Computed values

L10 CoPt (P4/mmm), Ga substituting for Pt, 1 in 16; DFT-r2SCAN; lattice constant a: 2.665 Å; lattice constant c: 3.760 Å; mean distance from the doped site to its 12 nearest neighbours: 2.659 Å; change in volume per atom: 0.055 %
Y2RuNi(110) surface (P4/mmm, #123), 9.5 Å thick; SevenNet-0 (machine-learned potential); surface energy: 1.1 J/m2